Computed values

PBEsol ΔSCF on r2SCAN+rVV10 geometries run on non-crystalline Al2O3 carrying 7.2 OH per nm² of surface, surface O atom (bonded to H and 2 Al; donating an H bond to O; 2.5 Å below the adsorbate-free surface's top heavy atom) beside the adsorbed product of the step O-H* + TiCl4 → O-TiCl3* + HCl, coverage 0.90 per nm² (remark: its lab check passed, but had no case like this; one small patch, and a learned potential made the glass; the surface is metastable, as it has a lower form; the product may have lower forms) finished: O 1s binding energy (referenced to the vacuum level of the adsorbate-free surface, calibrated to one measured line) = 537.59 eV, O 1s binding energy shift relative to the substrate peak = 1.55 eV
HSE06 run on wurtzite GaN (space group P63mc, No. 186), Mn-for-Ga substitution complexed with a F-for-N substitution (MnGa–FN), in its lowest form at each charge (remark: not checked against measurements) finished: relaxation volume at charge +1, Fermi level at the top of the valence band = 8.7 Å3, relaxation volume in charge state +1 with the Fermi level at the conduction band minimum = 14.8 Å3, strain derivative of the defect formation energy, dE_f/dε, for biaxial tension in the (001) plane, q = +1, EF at the VBM = -194 meV/%, rate of change of the formation energy with uniaxial-stress tensile strain along [100], q = +1, Fermi energy at the valence band edge, lowest value over orientations = -71 meV/%, strain coefficient of the formation energy (tension positive) for uniaxial loading along [100] with free lateral relaxation, most positive over orientations, charge +1, Fermi level at EV = -63 meV/%
r2SCAN on HSE06 geometries run on beta-Ga2O3, Ti-for-Ga substitution complexed with an Al-for-Ga substitution (TiGa–AlGa), charge 0, spin 1/2, on the Ga site with 6 O at a mean 2.00 Å and the Ga site with 6 O at a mean 2.00 Å, about C1 symmetry, nucleus: Ga with 4 O at 1.83 to 1.87 Å, 3.44 Å from the atom with the most spin (remark: rough, as it's sensitive to the k-mesh; the isotropic part lacks core polarization; in a test radical the isotropic part was over 25% off the all-electron value) finished: A_iso(⁶⁹Ga) = 9.25 MHz, b(⁶⁹Ga) (axial hf term, A∥ = a + 2b) = 0.56 MHz
r2SCAN+rVV10 run on Q³ α-cristobalite SiO2(101) surface (4.9 SiOH nm⁻²), band of the bend of OH bonded to B (mixed with the B-O stretch of OH bonded to B; the 2nd highest in wavenumber of 3 such; one mode per cell) at the reacting site before the step B-O-H* + Hf(NMe2)4 → B-O-Hf(NMe2)3* + HNMe2 (earlier: BCl3 binds at O-H and loses Cl as HCl, then H2O replaces the grafted group's Cl with OH, releasing HCl (twice)), 1.6 nm² cell (remark: such values missed their lab check in r2SCAN+rVV10) finished: harmonic vibrational frequency = 1045 cm-1
PBEsol run on Co65W35 in the amorphous state, melt-quenched, begun with parallel moments (remark: not fully relaxed; a learned potential made the glass) finished: rough relative contribution of cobalt to the PDOS at the Fermi level = 79 %, rough relative contribution of tungsten to the PDOS at the Fermi level = 21 %
HSE06 ΔSCF on r2SCAN+rVV10 geometries run on bare (-111) surface of monoclinic ZrO2, surface Zr atom (bonded to 6 O, and to N of the adsorbate; 0.8 Å below the adsorbate-free surface's top heavy atom; one of 2 alike) beside intact adsorbed Zr(NMe2)4, coverage 0.75 per nm² (remark: its lab check passed, but had no case like this; its calibration, in a metal, may not carry over; at best metastable, as a reacted form is lower; less sure for a transition metal in a compound) finished: Zr 3d5/2 binding energy (referenced to the vacuum level of the adsorbate-free surface, calibrated to one measured line) = 186.49 eV
harmonic transition-state theory on RPBE//rev-vdW-DF2 run on CH3CH2I(ads) → CH3CHI(ads) + H(ads) on Ir(111) at a PF3 precoverage of 2.9 nm⁻², 1.03 nm² cell (remark: an adsorbed state may be short-lived; further bonds break past the saddle) finished: base-10 logarithm of the per-site reverse rate constant in s⁻¹ at 300 °C and unit coverages = 7.3
rev-vdW-DF2//r2SCAN+rVV10 run on bare Si(100)-p(2×2) with buckled dimers, reaction SiH(NMe2)3 → SiH(NMe2)2* + NMe2* (dissociative adsorption), 1.18 nm² cell (remark: not checked against measurements) finished: ΔE_ads of the pre-reaction complex (negative when bound) = -2.04 eV, energy of reaction from the separated reactants to the product, minimized over the sites tried = -3.00 eV
HSE06 run on ordered Hf0.5Zr0.5O2 (space group Pc, No. 7), vacant O site complexed with a Ta-for-Hf substitution (VO–TaHf), polar orthorhombic phase, Hf and Zr in alternate (001) planes, charge -2, spin 1/2, on the O site with 1 Hf and 2 Zr at a mean 2.11 Å, about C1 symmetry, nucleus: Hf with 7 O at 2.05 to 2.27 Å, 3.45 Å from the atom with the most spin (remark: hardly checked against measurements for such a metal; the isotropic part lacks core polarization) finished: ¹⁷⁷Hf principal hyperfine coupling constant (smallest in magnitude) = 6.31 MHz, ¹⁷⁷Hf A-tensor eigenvalue of intermediate magnitude = 6.59 MHz, ¹⁷⁷Hf HFC principal value Aii (greatest in magnitude) = 7.00 MHz
RPBE//rev-vdW-DF2 run on dissociation of adsorbed CH3OH into adsorbed CH3O and adsorbed H on the Si-terminated (021) surface of ZrSi2 (c < a < b setting) finished: Ea from the adsorbed reactant = 0.43 eV, apparent activation barrier, referenced to the gas-phase reactant = 0.24 eV
HSE06 run on N on Si's site with added H near the interface of SiO2 on Si(001) (model 2), 8.3 Å into the Si from interface 1 (remark: one site in one model; shallow levels aren't counted; the passivant doesn't stay bonded at the defect) finished: stable charge q for EV ≤ EF ≤ EC of Si = 0.00 e
optB88-vdW//rev-vdW-DF2 run on bond scission of adsorbed CH3CH2CH2CH2 that gives CH3CH2CHCH2* and H* on rhodium (100) (remark: not checked against measurements) finished: reaction energy with each species adsorbed separately = -0.40 eV
optB86b-vdW on r2SCAN geometries run on intermetallic RuAl (space group Pm-3m, No. 221), vacancy-assisted Sc migration, starting from Sc on Ru's site and a vacancy of Ru, whose lowest pair has Sc moved to Al's site (remark: the same calculation in r2SCAN missed its lab check; an upper bound) finished: extrinsic diffusion activation energy (fixed vacancy concentration) = 2.01 eV
LAK on r2SCAN geometries run on β-Ga2O3:Nb (C2/m, [Nb] = 6.3×10²⁰ cm⁻³, on 1.67% of Ga sites), periodic array of neutral dopants, site beside 6 O, at the undoped r2SCAN lattice, site symmetry m, no spin-orbit coupling (remark: not checked against measurements; dopant states pin the Fermi level, so the carrier count is an estimate) finished: band centre of the minority-spin Nb d states in the conduction band above the VBM = 5.07 eV, bottom of the minority-spin niobium d level in the conduction band above the valence band edge = 4.87 eV, E_top of the minority-spin Nb d conduction-band level − E_VBM = 5.39 eV, electron occupancy of the spin-down (minority) Nb d level in the conduction band = 0.0 %, minority-spin Nb d conduction-band level weight on Nb = 66 %
RPBE//rev-vdW-DF2 run on N2H4(ads) → NH2NH(ads) + H(ads) on Mo(110) at a C6H6 precoverage of 1.1 nm⁻², 1.75 nm² cell (remark: any barrier to entering the layer is left out) finished: apparent activation barrier, referenced to the gas-phase reactant = -0.06 eV
ωB97M-V//ωB97X-D3(BJ) run on prereaction complex for the insertion AlH(CH3)2(g) + GeH2(g) → Al(GeH3)(CH3)2(g), singlet (remark: not checked against measurements) finished: enthalpy relative to the separated reactants at 298 K = -115.7 kJ mol⁻¹